First-principles data

PBE0-D3(BJ) gives the gas-phase reaction Ti(NMe2)4(PH3) → Ti(NMe2)4 + PH3 (remark: not checked against measurements; a ligand is only loosely held) a bond-breaking enthalpy at 298 K of 12.7 kJ/mol and a reaction entropy at 298 K and 1 bar of 123 J/(mol K).

r²SCAN+rVV10 predicts that trimethyl(pyrrolidino)silane adsorbed on amorphous SiO2 with 4.1 Si-CH3 per nm² (molecular adsorption, coverage 0.69 nm⁻²) (remark: one small patch, and a learned potential made the glass) has an E_def(surface) of 0.03 eV, a ΔE_def of the adsorbate of 0.06 eV, an interaction term of the adsorption energy, with adsorbate and surface in their deformed geometries of -0.75 eV and an adsorption energy contribution from nonlocal vdW correlation of -0.54 eV.

r²SCAN+rVV10 on rescaled rev-vdW-DF2 geometries predicts that outward diffusion of H at the Ni-terminated δ-Ni2Si(100) surface (axes b < a < c, 1.9 H atoms/nm², from its most stable site up to 2.15 Å deep to that on the surface) (remark: not checked against measurements) has an overall electronic energy barrier (w/o ZPVE) of 0.21 eV.

harmonic transition-state theory on RPBE//rev-vdW-DF2 gives the decomposition of adsorbed RuO(Me-amd) to adsorbed Ru(Me-amd) and adsorbed O on ruthenium (0001) (Me-amd: N,N'-dimethylacetamidinate) a log10 of the rate constant of the forward reaction in s⁻¹ at 200 °C of 7.0, a log10 of the rate constant of the forward reaction in s⁻¹ at 300 °C of 8.0, a log10 of the rate constant of the forward reaction in s⁻¹ at 400 °C of 8.7 and a log10 of the reverse reaction rate per site in s⁻¹ at unit coverages and 300 °C of 4.9.

scalar-relativistic r²SCAN gives an isolated Mg⁰–Tc⁰ atom pair (lowest-energy state found, ratio of the interatomic potential to the unscreened nuclear repulsion) (remark: not checked against measurements) a screening function φ(0.5 Å) of 0.0684, a screening function φ(0.6 Å) of 0.0456, a screening function φ(0.7 Å) of 0.0321 and a screening function φ(0.8 Å) of 0.0235.

HISS gives substitutional Cl on the O site in amorphous In-Zn-O (In:Zn = 1:1) (n-type limit (E_F at the CBM), references ½Cl2 and ½O2) (remark: a learned potential made the glass; not checked against measurements; some sites trap no further electrons) a formation energy spread (1σ) over sites at charge +1 of 0.46 eV.

CCSD(T)//ωB97X-D3(BJ) predicts that the dissociation of an isolated NiClBr molecule into NiBr and Cl⁻ upon capture of a free electron (remark: not checked against measurements) has a thermochemical threshold at 0 K of 0.24 eV.

ωB97M-V//ωB97X-D3(BJ) predicts that gaseous HfCpBr (name: bromo(cyclopentadienyl)hafnium) (remark: a ground state's spin is unsure; spin-contaminated) has a ground-state spin multiplicity (2S + 1) of 1.

PBE0-D3(BJ) gives the gas-phase reaction WO2Et2 → WO2HEt + C2H4 (remark: not checked against measurements) a 298 K reaction enthalpy of 141.7 kJ/mol and a reaction entropy at 298 K and 1 bar of 140 J/(mol K).

DFT (r2SCAN) predicts that an O atom (bonded to 3 In; 3.13 Å from the defect) at an O vacancy (charge 0; the missing O was bonded to 4 In; nearest metals In at 2.0 Å, In at 2.0 Å, In at 2.4 Å, In at 2.7 Å and In at 4.0 Å) in a-In2O3 (remark: not checked against measurements; a learned potential made the glass; it may ionize in a larger cell; with the core hole its sign may differ) has a ΔE_B(O 1s, initial state) with respect to the pristine-film O average of -0.21 eV and a defect-induced initial-state shift in the O 1s binding energy of the same atom of -0.01 eV.

HISS + transition-state theory with r²SCAN prefactors gives interstitial H in amorphous In-Zn-O with an In/Zn atomic ratio of 1/5 (N = 150 atoms, sample 5) (remark: a learned potential made the glass; the activation energy is too high, to judge by measurements) a defect diffusivity at 100 °C in charge state +1, as log10(D in cm²/s) of -18.3, a defect diffusivity at 200 °C in charge state +1, as log10(D in cm²/s) of -14.6, a defect diffusivity at 300 °C in charge state +1, as log10(D in cm²/s) of -12.1 and a defect diffusivity at 400 °C in charge state +1, as log10(D in cm²/s) of -10.4.

ωB97M-V//ωB97X-D3(BJ) predicts that the gas-phase ion-pair formation e⁻ + SiH2FI → SiH2I⁺ + F⁻ + e⁻ (remark: not checked against measurements) has a thermochemical threshold at 0 K of 10.66 eV.

scalar-relativistic Hartree-Fock gives an isolated N⁰–Au⁰ atom pair (lowest state found, E(AB) − E(A) − E(B)) (remark: not checked against measurements) an interatomic potential at 0.2 Å of 8666.2 eV, an interatomic potential at 0.25 Å of 5358.6 eV, an interatomic potential at 0.3 Å of 3495.0 eV, an interatomic potential at 0.35 Å of 2346.8 eV, an interatomic potential at 0.4 Å of 1631.8 eV and an interatomic potential at 0.45 Å of 1170.9 eV.

scalar-relativistic MP2 predicts that an isolated pair of neutral Ge and Mo atoms (lowest electronic state found, head-on collision, by centre-of-mass energy) (remark: not checked against measurements) has a closest-approach distance at 1000 eV of 0.616 Å.

RPBE//r²SCAN+rVV10 gives the etch step (*Ge)SiF3 → *GeF + SiF2(g) (SiF2 leaving; once the site has reacted with 2 F2; Ge in place of two of the site's Si neighbours) on Si(100)-(2×1):F with one F on each dimer atom (periodic surface cell, 1.18 nm² in area) (remark: r2SCAN+rVV10 missed its lab check on barriers; other bonds change too; the products lie above the transition state; the saddle covers only part of the step) an activation barrier of 2.77 eV and an overall barrier height with desorption, max(E_j − E_i) for state j after state i of 2.77 eV.

RPBE on r²SCAN geometries gives one impact of a neutral 5 eV Cl atom on fluorinated monoclinic HfO2(-111) with 18.3 × 10¹⁴ F atoms/cm² (incident along the normal, on a line that passes 1.14 Å from F 1.0 Å above the top and 1.30 Å from Hf 0.5 Å below the top, slab at 0 K, at the moment of the greatest force on the projectile) (remark: not checked against measurements; one trajectory, not a mean) a PE vs. resting slab + distant projectile of 1.89 eV.